Mg2Ni3In2 (No. 166) | r2SCAN | interband ε2 (3 eV) 15 | interband ε2 (5 eV) 6.7
Mo2RhIr5 (No. 38) | r2SCAN | interband ε2 (0.5 eV) 67 | interband ε2 (0.75 eV) 63 | interband ε2 (1 eV) 47 | interband ε2 (1.25 eV) 42 | interband ε2 (1.5 eV) 38 | interband ε2 (2 eV) 43
Y2Ru5B4 (No. 69) | r2SCAN | interband ε2 (3 eV) 13 | interband ε2 (5 eV) 8.2
CaNi6Zn6 (No. 71) | r2SCAN | interband ε2 (3 eV) 12 | interband ε2 (5 eV) 5.0
Y5Ag (No. 123) | r2SCAN | interband ε2 (3 eV) 9.6 | interband ε2 (5 eV) 4.1
Y8Bi3SbTe4 (No. 166) | r2SCAN+rVV10 | interband ε2 (3 eV) 9.3 | interband ε2 (5 eV) 9.8
Sr2Rh3AgSb4 (No. 115) | r2SCAN | interband ε2 (0.5 eV) 61 | interband ε2 (0.75 eV) 38 | interband ε2 (1 eV) 25 | interband ε2 (1.25 eV) 19 | interband ε2 (1.5 eV) 13 | interband ε2 (2 eV) 7.5
Cu2NiSn (No. 59) | r2SCAN | interband ε2 (0.5 eV) 51 | interband ε2 (0.75 eV) 41 | interband ε2 (1 eV) 21 | interband ε2 (1.25 eV) 14 | interband ε2 (1.5 eV) 12 | interband ε2 (2 eV) 9.9
Sc2AgS (No. 63) | r2SCAN | interband ε2 (3 eV) 7.3 | interband ε2 (5 eV) 5.2
La3Pt2Si2N3 (No. 139) | r2SCAN | interband ε2 (0.5 eV) 7.7 | interband ε2 (0.75 eV) 7.8 | interband ε2 (1 eV) 11 | interband ε2 (1.25 eV) 10 | interband ε2 (1.5 eV) 7.7 | interband ε2 (2 eV) 6.0
Ti2AuSi2 (P4/mbm) | r2SCAN | interband ε2 (3 eV) 12 | interband ε2 (5 eV) 11
YAu2Si (No. 62) | r2SCAN | interband ε2 (3 eV) 15 | interband ε2 (5 eV) 7.5
SrLaAg2 (No. 225) | r2SCAN | interband ε2 (3 eV) 6.0 | interband ε2 (5 eV) 6.4
SrZn2Ga5 (No. 71) | r2SCAN | interband ε2 (0.5 eV) 40 | interband ε2 (0.75 eV) 40 | interband ε2 (1 eV) 67 | interband ε2 (1.25 eV) 83 | interband ε2 (1.5 eV) 61 | interband ε2 (2 eV) 37
TaCuGe2 (P4/nmm) | r2SCAN | interband ε2 (3 eV) 18 | interband ε2 (5 eV) 15
ZrPd6Zn (No. 123) | r2SCAN | interband ε2 (0.5 eV) 49 | interband ε2 (0.75 eV) 23 | interband ε2 (1 eV) 17 | interband ε2 (1.25 eV) 20 | interband ε2 (1.5 eV) 20 | interband ε2 (2 eV) 34